DFT results

one He atom on free-standing monolayer 1H-WS2 with two S vacancies, one in each face and as close as they can be by HSE06-D3(BJ) on r²SCAN+rVV10 geometries (remark: r2SCAN+rVV10 missed its lab check on the few such cases measured; bonds of the sheet break open; partly strain, at r2SCAN+rVV10's lattice constant) → ΔE (free gas → permeation TS) 4.74 eV, energy barrier Eb for crossing the membrane from the physisorption well 4.77 eV
gas-phase silylation Rh(acac)3 + SiH4 → Rh(SiH3)(acac)2 + Hacac, Hacac: acetylacetone (enol), acac: acetylacetonate by transition-state theory with Eckart tunneling on PW6B95-D3(BJ)//ωB97X-D3(BJ) (remark: not checked against measurements; part of the path wasn't followed, so the barrier may be higher) → log10 of the high-pressure-limit rate constant (cm³ molecule⁻¹ s⁻¹) at 100 °C -29.3, log10 of the high-pressure-limit rate constant (cm³ molecule⁻¹ s⁻¹) at 200 °C -25.8, log10 of the high-pressure-limit rate constant (cm³ molecule⁻¹ s⁻¹) at 300 °C -23.4, log10 of the high-pressure-limit rate constant (cm³ molecule⁻¹ s⁻¹) at 400 °C -21.8
gas-phase dissociative electron attachment e⁻ + As(OEt) → As + OEt⁻ by ωB97M-V//ωB97X-D3(BJ) (remark: not checked against measurements) → thermochemical threshold Eth(0 K) 1.13 eV
SiON wet-etch step in which HF₂⁻ cleaves the Si-N bond of the model cluster Si(NHSiH₃)(OSiH₃)(OH)-NHSiH₃ in water, 1 M etchant, 3 more waters treated explicitly, associative channel by ωB97M-V/SMD//B3LYP-D4 (remark: this method missed its lab check; ωB97M-V's Si-N barriers are far below those from measured etch rates) → electronic part (gas phase) of the Gibbs activation barrier at 25 °C -103.3 kJ mol⁻¹, solvation contribution to the Gibbs free energy of activation (implicit solvent, 25 °C) 72.7 kJ mol⁻¹, zero-point correction to the Gibbs free energy barrier at 25 °C 15.3 kJ mol⁻¹, finite-temperature enthalpy correction to the Gibbs free energy barrier (without ZPVE) at 25 °C -1.9 kJ mol⁻¹, entropic barrier −TΔS‡ at 25 °C 60.2 kJ mol⁻¹
amorphous Si₂N₂O network, reaction Si-N + HBr → Si-Br + H-N of one molecule with one Si-N bond, at one 1.72 Å bond picked for a low transition state, with the attacked Si bonded to 1 O and 3 N, and the leaving N to 3 Si at angles of 87° and 122° to the bond, with the molecule beside it, before it reacts by r²SCAN+rVV10 (remark: a learned potential made the glass) → Si···N separation of the attacked centre and the leaving atom 1.71 Å, Si–Br distance (attacked atom to the molecule's Br) 3.30 Å, distance between the Br of the molecule and the transferred H 1.43 Å, distance between the leaving N and the transferred H 3.56 Å
thermal atomic layer deposition of NiSi₂ from sequential pulses of Ni(Me-amd)2, SiH₄ and H₂ on the Si-terminated NiSi₂(111) surface, doses: 10 Pa for 2 s then 100 Pa for 10 s then 100 Pa for 10 s, with 5 s purges, Me-amd: N,N'-dimethylacetamidinate by a mean-field microkinetic model on optB88-vdW//rev-vdW-DF2 (worse than guessing on published processes) (remark: this model missed its lab check; growth from the precursor alone may be false; the precursor already loosens a ligand as it lands; the model has no sink for the precursor's carbon, so any that stays limits growth; saturation is unsure, as dense layers rebuild the surface; no growth of NiSi2, with solid C favoured; that may be false, as this functional puts deposition too far uphill; not yet steady) → net Ni loading per cycle at T = 100 °C 0.0081 atoms/nm², net Si loading per cycle at T = 100 °C 0.00 atoms/nm²
amorphous mixed oxide of indium, gallium and zinc in the atomic proportions 1:4:1, O atom (bonded to 3 Ga at 1.81 to 1.94 Å), undefected host, quenched structure no. 1 by r2SCAN (remark: such values missed their lab check; a learned potential made the glass) → ¹⁷O C_Q 4.82 MHz, EFG tensor asymmetry 0.34
perovskite BaTiO3 with 1 Zr for Ti in 8 formula units, stress-free, space group R3m, pseudocubic axes a ≤ b ≤ c, single domain at 0 K and fixed strain by r²SCAN+rVV10 with PBEsol's Born charges and ε∞ (remark: this method missed its lab check; the cell is polar, so this may be a frozen ferroelectric's response) → relative permittivity εr in the c direction from the D–E chord between ±1 MV/cm 41.8, induced polarization P_ind at E = 1 MV/cm (along c, stiffer polarity) 3.27 μC cm⁻², dielectric energy density at 1 MV/cm along the stiffer of the ±c directions 1.60 J/cm³, induced polarization at 1 MV/cm in the softer direction along the c axis 3.97 μC cm⁻², energy stored per unit volume at 1 MV/cm with the field along c in the more easily polarised sense 2.07 J/cm³
gas-phase reaction HfCp(OiPr)3 → HfCp(OH)(OiPr)2 + propene by PBE0-D3(BJ) (remark: not checked against measurements) → ΔH_298K for the reaction 79.9 kJ mol⁻¹, entropy change of the reaction at 298 K and 1 bar 198 J/(mol K)
4H-silicon carbide, nitrogen interstitial, net magnetization 0 μB (q = +1), 1 μB (q = 0) by r2SCAN (remark: such values missed their lab check) → ΔE_rel at q = +1, initial geometry q = 0 0.39 eV, Huang–Rhys factor on the q = +1 potential energy surface, starting from the q = 0 structure 5.1, accepting-mode phonon energy ħΩ for charge state +1, along the +1/0 configuration coordinate 68 meV, ΔE_rel at q = 0, initial geometry q = +1 0.43 eV, Huang–Rhys factor on the q = 0 potential energy surface, starting from the q = +1 structure 5.4, accepting-mode phonon energy ħΩ for charge state 0, along the +1/0 configuration coordinate 73 meV
Ce-doped m-Hf₀.₅Zr₀.₅O₂ (P21/c), 6.25 cat% Ce, Hf₁₅Zr₁₅Ce₂O₆₄ SQS supercell, one configuration, matched to the polar phase's (111) plane at +3% biaxial strain, own lowest-energy orientation by HSE06 on r²SCAN+rVV10 geometries (remark: not checked against measurements) → energy referenced to the polar Pca21 film -41.1 meV per formula unit
gaseous FeI2(CO), name: carbonyldiiodoiron by binary-encounter-Bethe (BEB) theory on Hartree-Fock orbitals with an ωB97M-V threshold (remark: not checked against measurements; its ionization threshold is unsure; Hartree-Fock's electronic state may differ from DFT's) → Maxwellian EII rate coefficient at kT_e = 2 eV 8.5e-16 m³/s, Maxwellian EII rate coefficient at kT_e = 3 eV 6e-15 m³/s, Maxwellian EII rate coefficient at kT_e = 5 eV 3.2e-14 m³/s, Maxwellian EII rate coefficient at kT_e = 10 eV 1.4e-13 m³/s
wurtzite-type AlN with zinc substituted on 25% and tantalum on 12.5% of the cation sites, cell and ions relaxed to zero stress, one Al₃₀Zn₁₂Ta₆N₄₈ SQS cell, single ferroelectric domain by PBEsol (remark: not checked against measurements) → elastic constant C11 298 GPa, elastic constant C12 131 GPa, elastic constant C13 112 GPa, elastic constant C33 260 GPa, elastic constant C44 81 GPa
zincblende indium phosphide (space group F4̄3m, no. 216), pair made of substitutional beryllium on the indium site and a hydrogen interstitial, charge 0, C3v symmetry, local vibrational mode: the 3rd highest of 7 found about its light atoms, a bend or wag of H across its bond to P, 2-fold degenerate by r2SCAN (remark: further local modes may be missing) → KE(defect H)/KE(mode) 0.80, kinetic energy distribution (KED) fraction for one phosphorus atom 1.42 Å from the defect's hydrogen 0.09, KE(defect Be)/KE(mode) 0.07
one Al atom on free-standing graphene with a Stone-Wales defect, where it lands by r²SCAN+rVV10 (remark: this method missed its lab check) → distance of the atom from the monolayer mid-plane 2.03 Å
amorphous mixed oxide of indium, gallium and zinc in the atomic proportions 1:1:4, Zn atom (bonded to 4 O; 3.12 Å from the defect) at an O vacancy (charge 0; the missing O was bonded to 1 In, 1 Ga and 1 Zn; nearest metals In at 1.1 Å, Zn at 1.8 Å, Ga at 2.9 Å, Zn at 3.1 Å and Zn at 3.3 Å) by r2SCAN (remark: not checked against measurements; a learned potential made the glass; with the core hole its sign may differ) → initial-state Zn 1s core-level binding energy shift relative to the Zn average in the defect-free film 0.00 eV, initial-state Zn 1s core-level binding energy shift relative to the same atom in the defect-free structure -0.08 eV
ZrSiO4 (space group I41/amd), Y on Zr's site by DD-RSH-CAM (remark: a lower state may be missing; a charge may not be stable; the carriers may be the host's own; this method missed its lab check) → (0/+) defect level above the top of the valence band 1.37 eV, (0/+) defect level below the bottom of the conduction band 6.61 eV
Ta₃S₂ (space group Aem2, no. 39), r²SCAN geometry, c < a < b setting by HSE06 (remark: its Fermi surface is small, so slight doping could change this greatly; it may really have a gap in this method) → areal ballistic conductance for transport normal to the (111) plane 0.0158 ×10¹⁵ S/m²
BCl3 adsorbed on fluorinated wurtzite ZnO(10-10), with 11.9 F per nm², coverage 0.75 per nm², intact by r²SCAN+rVV10 (remark: the surface is metastable, as it has a lower form; at best metastable, as a reacted form is lower in r2SCAN+rVV10; a bond of the surface opens) → Q_Bader(adsorbate), net 0.21 e, adsorption-induced vacuum level shift 0.12 eV
adsorbed atomic O on GaAs(110) with all top Ga sites OH-terminated and all top As sites H-terminated (one per site), coverage 0.74 per nm², reacted: OH (with H from the surface, on As) by RPBE-D3//r²SCAN+rVV10 (remark: not checked against measurements; the surface is metastable, as it has a lower form; other products may be lower) → reactive chemisorption energy, gas-phase reference (negative = exothermic) -5.10 eV
amorphous form of InGaZnO₄, Ga atom (neighbours O at 1.80, 1.86, 1.86 and 1.92 Å; nearest metal Ga at 2.72 Å; 2.75 Å from the defect) at an O vacancy (charge +2; the missing O was bonded to 2 Ga and 1 Zn; nearest metals Ga at 1.6 Å, Zn at 1.9 Å, Zn at 2.5 Å, Ga at 2.8 Å and Zn at 3.1 Å) by r2SCAN (remark: not checked against measurements; a learned potential made the glass; includes a lasting rearrangement of the glass; without the cell's charged background, about 0.2 eV higher per unit of positive charge; with the core hole its sign may differ) → initial-state Ga 1s core-level binding energy shift relative to the Ga average in the defect-free film 0.18 eV, initial-state Ga 1s core-level binding energy shift relative to the same atom in the defect-free structure 0.73 eV
wurtzite Al₀.₇₅Sc₀.₂₅N:Ca (12.5% of cation sites) with compensating N vacancies (4.17% of N sites), no applied stress, one SQS realization with cell contents Al₃₀Sc₁₂Ca₆N₄₆ by r²SCAN+rVV10 → mean net Bader charge of Al 2.48 e, mean net Bader charge of Ca 1.42 e, mean net Bader charge of Sc 1.88 e, mean net Bader charge of N -2.29 e
bromellite (beryllium oxide), oxygen divacancy, charge state +2 by r2SCAN (remark: the vacancy's electrons may be shared out unevenly) → q_Bader(Be) for one atom 1.3 Å from the defect center 0.37 e, mean Bader charge per atom for 3 Be atoms lying 2.1 Å from the defect center 1.67 e, mean Bader charge per atom for 4 O atoms lying 2.3 Å from the defect center -1.75 e, q_Bader(Be) for one atom 2.9 Å from the defect center 1.66 e, mean Bader charge per atom for 2 Be atoms lying 3.0 Å from the defect center 1.70 e, mean Bader charge per atom for 2 O atoms lying 3.3 Å from the defect center -1.75 e
RbTe₂O₆ (space group Fd3̄m, no. 227), r2SCAN-relaxed structure by r²SCAN + Boltzmann transport with a constant mean free path (remark: this method missed its lab check; its Fermi surface is small, so slight doping could change this greatly; the mean Hall coefficient's sign depends on the scattering that is assumed; the bands' parts of the mean Hall coefficient nearly cancel, so unequal scattering could change even its sign) → ordinary low-field Hall coefficient RH at 295 K (negative for electrons) 44.9 ×10⁻¹⁰ m³/C